First-principles data

1. HgMoO4 [I4_1/a]: rVV10 density 7.401 g/cm³, mean distance to the nearest neighbour 1.914 Å, lattice constant a 5.312 Å, lattice constant c 11.46 Å, mean distance from the Hg site to its 4 nearest neighbours 2.469 Å
2. NbCu2Co [P4/mmm]: DFT-PBEsol density 9.155 g/cm³, mean distance to the nearest neighbour 2.444 Å, lattice constant a 3.456 Å, lattice constant c 4.235 Å, mean distance from the Cu site to its 12 nearest neighbours 2.637 Å
3. Cd7O3Te4 [R3m]: DFT-r2SCAN density 6.125 g/cm³, mean distance to the nearest neighbour 2.458 Å, lattice constant a 4.153 Å, lattice constant c 73.27 Å, mean distance from the O site to its 4 nearest neighbours 2.365 Å
4. Ba2UCdO6 [Fm-3m]: DFT-PBEsol density 7.535 g/cm³, mean distance to the nearest neighbour 2.276 Å, lattice constant a 8.598 Å, mean distance from the Cd site to its 6 nearest neighbours 2.236 Å